According to r2SCAN, the C-O interstitial pair in tungsten (Im-3m) (supercell with 108 lattice sites) (remark: not checked against measurements; the interaction reaches far, so further shells and periodic images may matter; only an order of magnitude, with no vibrational entropy) has a common logarithm of the equilibrium pair formation constant at 100 °C (pairs over the product of unbound solutes, each normalised per host atom, at infinite dilution) of 8.1 and a common logarithm of the equilibrium pair formation constant at 400 °C (pairs over the product of unbound solutes, each normalised per host atom, at infinite dilution) of 4.6.

At the PBEsol level, diffusion of the interstitial F along the coincidence interface of tetragonal MoSi2(110) with Si-terminated 3C-SiC(111) (coincidence-site match of 4:9 surface cells, θ = 0.1°, SiC strain -2%, -2.3%) (remark: the same calculation in r2SCAN missed its lab check; an idealized interface) shows an Em along [-111] of 1.54 eV, an Ea for in-plane migration perpendicular to [-111] of 1.68 eV, a minimum migration barrier over directions, relative to the bulk value of 1.30 eV and a migration barrier in the easiest direction minus the bulk's, plus the segregation energy of -3.16 eV.

At the r2SCAN on r2SCAN+rVV10 geometries level, a surface Al atom (bonded to H and 9 Al; level with the adsorbate-free surface's top heavy atom) beside the adsorbed product of the step OMe* → H2C=O* + H* (earlier: OMe is adsorbed alone) on bare Al(111) (coverage 0.91 per nm²) (remark: the product may have lower forms) shows a ground-state q_Bader(Al) of 0.41 e and a Bader charge of Al with the core hole (hole charge included) of -1.04 e.

According to HSE06 + transition-state theory with r2SCAN prefactors, F occupying the oxygen site in underdense a-InGaZnO4 (ρ = 5.24 g cm⁻³) (site average) (remark: a learned potential made the glass; not checked against measurements; a lower hop is often missed; one hop doesn't show how mobile it is) has a log10 of the F jump frequency per second via the lowest-barrier path, q = +1, at 100 °C of -4.0, a log10 of the F jump frequency per second via the lowest-barrier path, q = +1, at 250 °C of 0.9 and a log10 of the F jump frequency per second via the lowest-barrier path, q = +1, at 400 °C of 3.7.

At the TASK level, an N vacancy near the interface of Si3N4 on the polar faces of Al0.25Ga0.75N (1.4 Å into the Al0.25Ga0.75N from interface 1, the metal face, (0001), of Al0.25Ga0.75N against Si3N4) (remark: one site in one model; the same calculation in HSE06 missed its lab check) shows a (+3/+1) charge transition level above the VBM of Al0.25Ga0.75N of 0.11 eV, a (+1/0) charge transition level above the VBM of Al0.25Ga0.75N of 2.85 eV and a (0/-1) charge transition level above the VBM of Al0.25Ga0.75N of 3.09 eV.

According to r2SCAN+rVV10, the reaction SiH4(g) → SiH3* + H* (dissociative adsorption; SiH3 goes to the Ga atom and H to the Sb atom) at two bonded surface atoms (bare Ga and bare Sb) on bare GaSb(110) (periodic surface cell, 1.58 nm²) has a r(Si-Ga), bond formed, in the product geometry of 2.41 Å and a r(H-Sb), bond formed, in the product geometry of 1.78 Å.

At the r2SCAN-D4//ωB97X-D3(BJ) level, the vapor-phase ligand metathesis of MoI4 with SiH2Cl2 giving MoHI3 and SiHCl2I (remark: not checked against measurements) shows a 298 K reaction enthalpy of 57.1 kJ mol⁻¹.

At the r2SCAN+rVV10 level, an F atom (bonded to Mo, and to Hf of the surface) of intact adsorbed MoF6 on monoclinic HfO2(001) hydroxylated to 7.6 bridged OH groups/nm² (coverage = 0.95/nm2) (remark: at best metastable, as a reacted form is lower) shows an internuclear distance of the fluorine-molybdenum bond of 2.11 Å, a r(F_ads–Hf_surf) of 2.16 Å and a height above the topmost non-hydrogen atom of the adsorbate-free surface of 0.9 Å.